DFT results

TiN (titanium nitride) in Fm-3m, cleavage along a (100) plane doped with F at N sites, F coverage 2.79 nm⁻², i.e. 1 per 4 surface primitive cells, neutral supercell, 2.12 Å interplanar spacing at the cut, both fracture faces terminated by Ti and N by r2SCAN+rVV10 on r2SCAN geometries (remark: not checked against measurements) => change in the rigid work of separation per F atom (from the pure crystal's) -0.70 eV, peak traction (in rigid separation, estimated at r2SCAN's peak opening) 31.1 GPa, relative change in the peak traction (from the pure crystal's, estimated at r2SCAN's peak opening) -8.4 %
Ir (iridium) in Fm-3m, cleavage along a (111) plane decorated with F interstitials, 3.91 F atoms/nm² (1 per 4 primitive surface cells), charge-neutral supercell, cleaved between atomic layers 2.22 Å apart by r²SCAN (remark: not checked against measurements; r2SCAN probably overstates the clean faces' magnetism) => change in the rigid work of separation per F atom (from the pure crystal's) -4.92 eV, peak traction (in rigid separation) 15.4 GPa, relative change in the peak traction (from the pure crystal's) -63.7 %